PRu2S3 in P21, no. 4 was studied in PBEsol, where its ρ equals 6.22 g/cc, its ΔE vs. competing phases equals 142 meV atom⁻¹ and its Fermi-level density of states equals 0.47 per eV per atom.
Within r2SCAN, O64PoSn7Zr24 in P-43m, no. 215 is found to have a formation energy per atom of -3.20 eV per atom.
Within r2SCAN+U, FeO32Ti15 in I-4m2, no. 119 is found to have a shear modulus G of 59 GPa and a tensile modulus of 161 GPa.
BaGe2N2Pt2Sc4SrTh2 in Pmma, no. 51 was studied in r2SCAN, where its cell volume per atom equals 22.3 A^3/atom.